DFT results

formula  space group  case  method  remark  isotropic ²⁹Si hyperfine parameter A_iso [MHz]  ²⁹Si anisotropic hyperfine parameter b (with A∥ = a + 2b) [MHz]
3C-silicon carbide  #216  platinum-for-silicon substitution, 3C polytype, charge +1, spin 1/2, about C1 symmetry, nucleus: Si with 4 C at 1.88 Å, 3.15 Å from the atom with the most spin  HSE06  the isotropic part lacks core polarization  -12.8  -1.49
diamond cubic Si  Fd-3m  Bi on Si's site next to Te on Si's site, charge 0, spin 1/2, about C3v symmetry, nucleus: Si with 4 Si at 2.34 to 2.36 Å, 5.74 Å from the atom with the most spin, mean of 3 alike  DD-PBE0 on HSE06 geometries  probably depends on the cell's size; the isotropic part lacks core polarization  -21.4  -0.35